DFT results

1. rock-salt ScN, ε_biax = +0.75% in the (110) plane: PET-OMAD-S (machine-learned potential) energy difference ΔE with respect to the unstrained lattice 1.725 meV per atom, mean in-plane stress (negative in compression) 3.353 GPa
2. Cs2Rb2KCuSb2 [R-3m], ε_biax = +1% in the (10-10) plane: DFT (PBEsol) energy difference ΔE with respect to the unstrained lattice 0.622 meV per atom, mean in-plane stress (negative in compression) 0.275 GPa
3. ZrHg2Sb [I-4m2], ε_biax = -0.8% in the (001) plane: PET-MAD-S 1.6 (machine-learned potential) energy difference ΔE with respect to the unstrained lattice 0.950 meV per atom, mean in-plane stress (negative in compression) -0.943 GPa
4. Rh2Pd3 [R-3m], -0.8% uniaxial strain along [1-100]: PET-OMat-S (machine-learned potential) energy difference ΔE with respect to the unstrained lattice 0.611 meV per atom, axial stress under uniaxial loading (tensile positive) -1.668 GPa
5. Cs2UO4 [I4/mmm], +1.5% biaxial strain in the (001) plane: optB88-vdW energy difference ΔE with respect to the unstrained lattice 4.007 meV per atom, mean in-plane stress (negative in compression) 2.159 GPa
6. ScAg3As2O8 [C2/m], ε_biax = +2.4% in the (100) plane: MACE-MPA-0 (machine-learned potential) energy difference ΔE with respect to the unstrained lattice 5.122 meV per atom, mean in-plane stress (negative in compression) 2.349 GPa
7. ordered YAgSe0.75S0.25Te [Pm], +5.4% shear, axes [001] and [010]: MACE-MPA-0 (machine-learned potential) energy difference ΔE with respect to the unstrained lattice 4.031 meV per atom, τ 0.860 GPa
8. LiNbCoAl [F-43m], -1.6% uniaxial strain along [110]: PET-OMat-S (machine-learned potential) energy difference ΔE with respect to the unstrained lattice 2.528 meV per atom, axial stress under uniaxial loading (tensile positive) -3.745 GPa
9. C4H5BrClN3 [P-1], ε_biax = +4.5% in the (001) plane: r²SCAN+D3(BJ) energy difference ΔE with respect to the unstrained lattice 2.301 meV per atom, mean in-plane stress (negative in compression) 0.561 GPa
10. Pd3ZnO6 [Cmmm], -1.5% uniaxial strain along [010], other dimensions held: PET-OMAD-S (machine-learned potential) energy difference ΔE with respect to the unstrained lattice 2.583 meV per atom, axial stress under uniaxial loading (tensile positive) -5.128 GPa
11. ordered Cd0.5Hg0.25Zn0.25Te [Cm], +1.5% shear, axes [001] and [010]: PET-MAD-S 1.6 (machine-learned potential) energy difference ΔE with respect to the unstrained lattice 0.310 meV per atom, τ 0.223 GPa
12. Ba2Ir3O8 [C2/m], ε_biax = -1.2% in the (001) plane: DFT (PBEsol) energy difference ΔE with respect to the unstrained lattice 2.415 meV per atom, mean in-plane stress (negative in compression) -1.876 GPa
13. Pb7S3SeTe3 [R3m], ε_biax = -3% in the (10-10) plane: SevenNet-0 (machine-learned potential) energy difference ΔE with respect to the unstrained lattice 10.09 meV per atom, mean in-plane stress (negative in compression) -1.778 GPa
14. ordered Ta0.5Nb0.5W3 [P4/mmm], ε_biax = +2% in the (001) plane: PET-MAD-S 1.6 (machine-learned potential) energy difference ΔE with respect to the unstrained lattice 14.41 meV per atom, mean in-plane stress (negative in compression) 6.871 GPa
15. RuGa2 [Fddd], +1% biaxial strain in (001), no Poisson relaxation: r2SCAN meta-GGA energy difference ΔE with respect to the unstrained lattice 2.953 meV per atom, mean in-plane stress (negative in compression) 3.621 GPa
16. PtPd3Ni4 [I4/mmm], +1.5% biaxial strain in the (001) plane: SevenNet-l3i5 (machine-learned potential) energy difference ΔE with respect to the unstrained lattice 2.763 meV per atom, mean in-plane stress (negative in compression) 2.092 GPa
17. LaYO3 [Imma], ε_biax = +2% in the (100) plane: PET-OMat-S (machine-learned potential) energy difference ΔE with respect to the unstrained lattice 9.707 meV per atom, mean in-plane stress (negative in compression) 4.839 GPa
18. Pb5S2SeTe2 [I4mm], +0.8% biaxial strain in the (110) plane: DFT (PBEsol) energy difference ΔE with respect to the unstrained lattice 1.137 meV per atom, mean in-plane stress (negative in compression) 0.787 GPa
19. tetragonal InTe [I4/mcm], +1.6% uniaxial strain along [001]: DFT (PBEsol) energy difference ΔE with respect to the unstrained lattice 1.281 meV per atom, axial stress under uniaxial loading (tensile positive) 0.815 GPa
20. SC16 GaAs [Pa-3], +2.4% biaxial strain in (001), no Poisson relaxation: GFN1-xTB (tight binding) energy difference ΔE with respect to the unstrained lattice 9.788 meV per atom, mean in-plane stress (negative in compression) 2.793 GPa
21. NiRu7 [P-6m2], ε_biax = -1% in the (10-10) plane: PET-OMAD-S (machine-learned potential) energy difference ΔE with respect to the unstrained lattice 5.102 meV per atom, mean in-plane stress (negative in compression) -6.375 GPa
22. In2Si2O7 [P21/m], +1.5% uniaxial strain along [100]: r2SCAN meta-GGA energy difference ΔE with respect to the unstrained lattice 1.089 meV per atom, axial stress under uniaxial loading (tensile positive) 2.140 GPa
23. HfV2Ta6C6 [Immm], -2.4% biaxial strain in the (010) plane: PET-OMAD-S (machine-learned potential) energy difference ΔE with respect to the unstrained lattice 21.78 meV per atom, mean in-plane stress (negative in compression) -12.06 GPa
24. BaB2O4 [R3c], +2% uniaxial strain along [0001], other dimensions held: r2SCAN meta-GGA energy difference ΔE with respect to the unstrained lattice 0.904 meV per atom, axial stress under uniaxial loading (tensile positive) 1.014 GPa